Simulation summary

Within DFT (r2SCAN), CoMn in R-3m is found to have a total magnetic moment per atom of 0.00 μB per atom.

Within DFT (r2SCAN), EuSi2 in P6/mmm is found to have a total magnetic moment per atom of 0.00 μB per atom.

Al5Co4Cr in P4/mmm was studied in DFT (r2SCAN), where its total magnetic moment per atom equals 0.00 μB per atom.

Within DFT (r2SCAN), Mn6YGe6 in P6/mmm is found to have a total magnetic moment per atom of 0.00 μB per atom.

MoTlBr5 in P-1 was studied in r2SCAN+U+rVV10, where its total magnetic moment per atom equals 0.29 μB per atom.

Within DFT (r2SCAN), ZnNi2Y5 in I4/mcm is found to have a total magnetic moment per atom of 0.04 μB per atom.

Sc4TiGa5 in P4/mmm was studied in DFT (r2SCAN), where its total magnetic moment per atom equals 0.00 μB per atom.

U2CeBa3O9 in P3m1 was studied in r2SCAN+U, where its total magnetic moment per atom equals 0.13 μB per atom.

Within DFT (r2SCAN), ZrPdAl in Pnma is found to have a total magnetic moment per atom of 0.20 μB per atom.

Mn2Co2IrPtAl2 in P-4m2 was studied in DFT (r2SCAN), where its total magnetic moment per atom equals 1.15 μB per atom.

Within r2SCAN+rVV10, TlNpH2F8 in P-1 is found to have a total magnetic moment per atom of 0.17 μB per atom.

Within DFT (r2SCAN), Al3InSc4 in Pmma is found to have a total magnetic moment per atom of 0.00 μB per atom.

Within DFT (r2SCAN), FeCo3Pt4 in Pmma is found to have a total magnetic moment per atom of 1.37 μB per atom.

Within DFT (r2SCAN), Ni2RhPt5 in Pbam is found to have a total magnetic moment per atom of 0.43 μB per atom.

Ag2Sc7Te2 in Imm2 was studied in DFT (r2SCAN), where its total magnetic moment per atom equals 0.22 μB per atom.

CsHgNpTe3 in Cmcm was studied in r2SCAN+rVV10, where its total magnetic moment per atom equals 0.67 μB per atom.